Calculated properties

tetragonal Sr3Cu2Fe2O5S2 in I4/mmm, -1% isotropic strain within the (001) plane by DFT-PBEsol → net moment 0.51 μB/atom
tetragonal Pb2FeTaO6 in P4/mmm by rMS-RPBEl (remark: not the ground state) → net moment 0.47 μB/atom
tetragonal Cr3RuAl4 in P4/mmm by DFT-r2SCAN → net moment 1.17 μB/atom
orthorhombic FeRu4CoAl6 in Amm2 by DFT-HSE06 (remark: not the ground state) → net moment 0.31 μB/atom
tetragonal ErPS4 in I4_1/amd by DFT-PBEsol → net moment 0.49 μB/atom
tetragonal MnAl3 in P4_2/mnm by MN15-L → net moment 0.45 μB/atom
cubic CrAlF6 in Fm-3m by r2SCAN+rVV10 → net moment 0.38 μB/atom
tetragonal PrFe2C2 in I4/mmm by WC → net moment 0.32 μB/atom
rhombohedral WRu2Co in R-3m by DFT-r2SCAN → net moment 0.70 μB/atom
monoclinic Fe2Pt2Pd5 in C2/m, ferromagnetically ordered by OFR2 → net moment 0.93 μB/atom
orthorhombic ZrCrSb in Pnma by DFT-HSE06 → net moment 0.00 μB/atom
NpP in P63/mmc by PBEsol+SOC → net moment 1.62 μB/atom
orthorhombic MnGa2PO8 in Cmmm by DFT-r2SCAN → net moment 0.18 μB/atom
tetragonal ZnCoSe2 in P-4m2 by DFT (LDA) (remark: not the ground state) → net moment 0.64 μB/atom
monoclinic Gd6As2P3Te in C2/m by DFT-r2SCAN → net moment 3.53 μB/atom
tetragonal CoNi2Ga in P4/mmm, -1% isotropic strain within the (001) plane by LDA (VWN) → net moment 0.45 μB/atom
orthorhombic Pt3Fe3Cu2 in Cmmm, same cell size and shape as Ni3Fe3Cu2 by HSE12s (remark: doubtful: the cell isn't fully relaxed) → net moment 1.39 μB/atom
Cu2MnSiSe4 in Pmn21 by TASK → net moment 0.62 μB/atom
rhombohedral CsOsF6 in R-3m, +0.5% uniaxial strain parallel to [1-100] by DFT-HSE06 → net moment 0.38 μB/atom
FePd6Ir in P4/mmm by DFT (LDA) → net moment 0.46 μB/atom
monoclinic GdO2 in C2/m by HISS → net moment 2.33 μB/atom
PtPd3Fe4 in I4/mmm, spins alternating (001) planes by rMS-RPBEl → net moment 0.00 μB/atom
D019 Fe3Ga in P63/mmc, spins parallel by WC → net moment 1.63 μB/atom
BaCrS2O8 in R-3 by DFT-r2SCAN → net moment 0.33 μB/atom
tetragonal V5MnFe4 in P4/mmm, +3% isotropic strain within the (001) plane by MGGAC (remark: doubtful) → net moment 0.34 μB/atom
TiWCo9Cu in R3m, +0.75% uniaxial strain along [1-100] by DFT-PBEsol → net moment 0.75 μB/atom
orthorhombic SrCuMn2F8 in Cmmm by DFT-HSE06 (remark: doubtful) → net moment 0.75 μB/atom
orthorhombic CuTa2O6 in Cmmm by DFT-PBEsol → net moment 0.11 μB/atom
tetragonal NpNi2Si2 in I4/mmm, +2.25% isotropic strain within the (110) plane by DFT-PBEsol (remark: doubtful) → net moment 0.00 μB/atom
hexagonal TiN in P-6m2, same cell size and shape as MoN by MS2 → net moment 0.38 μB/atom
cubic Y3TiO in Pm-3m by DFT-PBEsol → net moment 0.14 μB/atom
hexagonal LaGdNi4Ga2 in P-6m2, at a pressure of 12 GPa by DFT-HSE06 → net moment 0.90 μB/atom